DFT results

W3MoSe5Te3 (P3m1) (+1.5% shear strain between [11-20] and [0001]) was studied in rev-vdW-DF2, where its average nearest-neighbor distance equals 2.610 angstrom, its shortest W nearest-neighbour distance equals 2.562 angstrom and its maximum first-shell W–neighbour separation r_max equals 2.717 angstrom. Within DFT (PBE), TiGeO₄ (Cmmm) ((001) plane strained biaxially by +1.6%, remaining dimensions unchanged) is found to have an average nearest-neighbor distance of 1.936 angstrom, a shortest Ti nearest-neighbour distance of 1.950 angstrom and a maximum first-shell Ti–neighbour separation r_max of 2.056 angstrom. Cu2FeGeSe4 (I-42m) (on the lattice of Cu2FeSnSe4) was studied in DFT (r2SCAN), where its average nearest-neighbor distance equals 2.454 angstrom and its ⟨d⟩ from the Ge site to its 4 NNs equals 2.460 angstrom. Within DFT (LDA), Pb₃HfNb₂O₉ (Cmmm) ((100) plane strained biaxially by +2%, remaining dimensions unchanged) is found to have an average nearest-neighbor distance of 2.192 angstrom, a shortest O nearest-neighbour distance of 2.002 angstrom and a maximum first-shell O–neighbour separation r_max of 2.071 angstrom. Within DFT (PBEsol), MgY₂GeO₆ (P4/mmm) (constrained to the MgLa₂GeO₆ lattice) is found to have an average nearest-neighbor distance of 2.027 angstrom and a ⟨d⟩ from the Y site to its 12 NNs of 2.734 angstrom. Co2GeSi (P21) (+3.6% shear strain between [010] and [100]) was studied in DFT (PBE), where its average nearest-neighbor distance equals 2.331 angstrom, its shortest Co nearest-neighbour distance equals 2.296 angstrom and its maximum first-shell Co–neighbour separation r_max equals 2.865 angstrom. Within DFT (PBEsol), GdPd (Cmcm) (under uniaxial strain of -1.5% in the [010] direction, other dimensions fixed) is found to have an average nearest-neighbor distance of 2.862 angstrom, a shortest Gd nearest-neighbour distance of 2.864 angstrom and a maximum first-shell Gd–neighbour separation r_max of 2.974 angstrom. Within DFT (PBEsol), SrZn₂P₂ (P3̄m1) (under +4.5% shear between [112̄0] and [0001]) is found to have an average nearest-neighbor distance of 2.535 angstrom, a shortest P nearest-neighbour distance of 2.419 angstrom and a maximum first-shell P–neighbour separation r_max of 2.502 angstrom.